We ran r2SCAN molecular dynamics on the recoil ejection of HfCl from the surface of aminated monoclinic HfO2(001), with 3.8 bridging NH2 and 3.8 bridging OH per nm², then modified (NH2 replaced by Cl: 3.8 per nm²) (Hf at z_top − 2.26 Å (z_top = highest atom), HfCl kicked as one unit along the outward normal with its shared ligands, bonded to the surface via 5 Hf-O and 1 Cl-Hf, A = 1.06 nm², T = 0 K, 14.53 eV recoil, single trajectory, fragment = kicked atoms + ligands that went with them − any that came off) (remark: may be off, as the trajectory didn't conserve energy well) and found that its rise of the departing fragment (at 14.8 fs) is 0.52 Å, its rise of the departing fragment (at 31.3 fs) is 1.04 Å, its rise of the departing fragment (at 49.3 fs) is 1.53 Å, its rise of the departing fragment (at 71.8 fs) is 2.03 Å, its rise of the departing fragment (at 98.8 fs) is 2.51 Å and its rise of the departing fragment (at 132.25 fs) is 3.01 Å.